Ni2Li (Pnma), in the MgNi2 lattice | PBEsol | magnetization M 0.32 μ_B/atom
Fe2Ni5Mn (I4/mmm), (001) in-plane biaxial strain of -3% | TM | magnetization M 1.42 μ_B/atom
CdMn3O4 (R-3m) | PBEsol+SOC | magnetization M 0.00 μ_B/atom
AuCo4Ta (F-43m), ferromagnetically ordered | r²SCAN (remark: doubtful) | magnetization M 0.99 μ_B/atom
MnSrAs (P4/nmm), pressurized to 4.5 GPa | PBEsol | magnetization M 0.65 μ_B/atom
FePbIn2Cl6 (R-3), -1.6% strain applied along the [11-20] axis | MS-B86bl | magnetization M 0.40 μ_B/atom
IrBaRb2O4 (P-4m2) | r²SCAN | magnetization M 0.00 μ_B/atom
Ag3Cr (Pm-3m) | HSE06 | magnetization M 1.18 μ_B/atom